Crystal & Case & Functional & Remark & Initial-state Ga 1s core-level binding energy shift relative to the Ga average in the defect-free film [eV] & Defect-induced initial-state shift in the Ga 1s binding energy of the same atom [eV] \\
\hline
low-density a-InGaZnO$_{4}$ (ρ = 5.53 g/cm³) & Ga atom (bonded to 4 O; 2.96 Å from the defect) at an O vacancy holding one H (charge +1; as H on metal; the missing O was bonded to 2 In and 1 Ga; nearest metals Ga at 2.0 Å, In at 2.1 Å, In at 2.7 Å, Ga at 3.0 Å and Zn at 3.3 Å) & r²SCAN & not checked against measurements; a learned potential made the glass; without the cell's charged background, about 0.2 eV higher per unit of positive charge; with the core hole its sign may differ & 0.12 & 0.25 \\